First-principles data

With r2SCAN+rVV10, we obtain for NiScThN3 (Imm2) a formation energy of -1.4 eV/atom.